{"compound": "tetragonal indium gallium telluride (InGa2Te4)", "space_group": "I-42m", "method": "AM05", "near-Fermi-level density of states (DOS, window half-width ≈ 0.2 eV) [states/eV per atom]": 0.345}
{"compound": "Zr-Ir-Pd-Al compound Zr3Ir2PdAl3", "system": "(10-10)-oriented film, about 12 Å thick (on the ordered crystal's own axes), with Ta for the outermost Zr", "method": "DFT (PBEsol)", "near-Fermi-level density of states (DOS, window half-width ≈ 0.2 eV) [states/eV per atom]": 0.669}
{"compound": "Ca-Zn-Ga compound CaZnGa3", "system": "(100)-oriented film, about 8 Å thick, with Sr for the outermost Ca", "method": "DFT (PBEsol)", "remark": "doubtful", "near-Fermi-level density of states (DOS, window half-width ≈ 0.2 eV) [states/eV per atom]": 0.488}
{"compound": "CrB-type MnB", "method": "PBEsol+SOC", "near-Fermi-level density of states (DOS, window half-width ≈ 0.2 eV) [states/eV per atom]": 0.542, "maximum spin magnetic moment on a single atom [Bohr magnetons]": 1.830, "largest magnitude of the atomic orbital moment μL [Bohr magnetons]": 0.013}
{"compound": "(100) tetragonal Sc-Pt-Ag compound ScPtAg surface", "space_group": "P4/nmm", "system": "8.7 Å film", "method": "DFT (PBEsol)", "remark": "doubtful", "near-Fermi-level density of states (DOS, window half-width ≈ 0.2 eV) [states/eV per atom]": 0.519}
{"compound": "hexagonal calcium copper germanide (CaCu2Ge)", "space_group": "P63/mmc", "system": "(10-10) face, 7.1 Å film", "method": "DFT (r2SCAN)", "remark": "doubtful", "near-Fermi-level density of states (DOS, window half-width ≈ 0.2 eV) [states/eV per atom]": 0.235}
{"compound": "Zr5S2", "space_group": "C2/c", "system": "(001) surface, 6.4 Å film", "method": "hybrid DFT (HSE06)", "near-Fermi-level density of states (DOS, window half-width ≈ 0.2 eV) [states/eV per atom]": 0.528}
{"compound": "(001) monoclinic Y-Au compound YAu4 surface", "space_group": "C2/m", "system": "9.4 Å film", "method": "rMS-RPBEl", "near-Fermi-level density of states (DOS, window half-width ≈ 0.2 eV) [states/eV per atom]": 0.351}
{"compound": "rhombohedral TaBSe", "space_group": "R-3m", "method": "rVV10", "near-Fermi-level density of states (DOS, window half-width ≈ 0.2 eV) [states/eV per atom]": 0.217}
{"compound": "MgYPdAu", "system": "(110) film, about 12 Å thick, with Cu for the outermost Au", "method": "WC", "near-Fermi-level density of states (DOS, window half-width ≈ 0.2 eV) [states/eV per atom]": 0.592}
{"compound": "tetragonal La-Au-Ga compound La3AuGa2", "space_group": "P4/mmm", "method": "r2SCAN-L", "near-Fermi-level density of states (DOS, window half-width ≈ 0.2 eV) [states/eV per atom]": 0.913}
{"compound": "orthorhombic Y-Ni compound Y2Ni3", "space_group": "Cmce", "method": "DFT-LDA", "near-Fermi-level density of states (DOS, window half-width ≈ 0.2 eV) [states/eV per atom]": 0.732}